First-principles data

PW6B95-D3(BJ)//ωB97X-D3(BJ) predicts that the product adduct in the gas-phase ligand-exchange reaction of VCl4 with Zn(C2H5)2 to give V(C2H5)Cl3 and Zn(C2H5)Cl (S = 1/2) (remark: not checked against measurements) has an enthalpy relative to the separated reactants at 298 K of -112.4 kJ mol⁻¹.
PBEsol ΔSCF on r2SCAN+rVV10 geometries predicts that a Ru atom (in ORu; bonded to O, and to 2 Ta of the surface) of reacted RuO4 (split into ORu (on Ta) and 3 × O (on Ta)) on pristine tantalum (110) substrate (0.81 nm⁻² coverage) (remark: its lab check passed, but had no case like this; its calibration, in a metal, may not carry over; other products may be lower; less sure for a transition metal in a compound) has a Ru 3d5/2 BE (vs. EF, one-point calibration to experiment) of 279.03 eV.